First-principles data

According to r2SCAN+rVV10, the reaction MoCl5 → MoCl4* + Cl* (opening one of the surface's Si-O bonds) on low-cristobalite SiO2(101) carrying 4.9 surface-bound OCH3 species per nm² (1.63 nm² periodic slab model) has a length of the Mo-O bond created by the reaction, measured in the product of 1.84 angstrom and a length of the Cl-Si bond created by the reaction, measured in the product of 2.03 angstrom.
According to r2SCAN+rVV10, the reaction MoOCl4 → MoOCl3* + Cl* on a-InGaZnO4 with an OH site density of 6.9 sites/nm² (1.16 nm² periodic slab model) (remark: one patch of a glass that a learned potential made; other bonds change too; the slab has a lower form) has a length of the Mo-O bond created by the reaction, measured in the product of 1.71 angstrom and a length of the Cl-Ga bond created by the reaction, measured in the product of 2.71 angstrom.
According to r2SCAN+rVV10, the reaction MoF6 → MoF5* + F* on hydroxylated hexagonal La2O3(0001), with 10.0 OH per nm² (1.20 nm² cell) (remark: other bonds change too; the slab has a lower form; the surface has many forms, and lower ones may exist) has a length of the Mo-O bond created by the reaction, measured in the product of 1.73 angstrom and a length of the F-La bond created by the reaction, measured in the product of 2.69 angstrom.
According to r2SCAN+rVV10, the reaction O-H* + Mo(NMe2)4 → O-Mo(NMe2)3* + HNMe2 (Mo(NMe2)4 = tetrakis(dimethylamido)molybdenum) on disordered RuO2 layer on Ru(0001), with 3.8 OH per nm² (a model of ruthenium's native oxide) (1.57 nm² periodic slab model) (remark: one patch of a glass that a learned potential made) has a length of the Mo-O bond created by the reaction, measured in the product of 2.12 angstrom.
At the r2SCAN+rVV10 level, the reaction O-H* + MoF6 → O-MoF5* + HF on aminated m-HfO2(001) (3.8 μ-NH2 and 3.8 μ-OH per nm²) (1.06 nm² periodic slab model) (remark: the slab has a lower form) shows a length of the Mo-O bond created by the reaction, measured in the product of 1.83 angstrom.
According to r2SCAN+rVV10, the reaction O-H* + Mo(NtBu)2(NMe2)2 → O-Mo(NtBu)2(NMe2)* + HNMe2 (Mo(NtBu)2(NMe2)2 = bis(tert-butylimido)bis(dimethylamido)molybdenum) on wurtzite CoO(0001) with 5.7 bridging OH per nm² (a model of native cobalt oxide) (1.40 nm² periodic slab model) has a length of the Mo-O bond created by the reaction, measured in the product of 1.84 angstrom.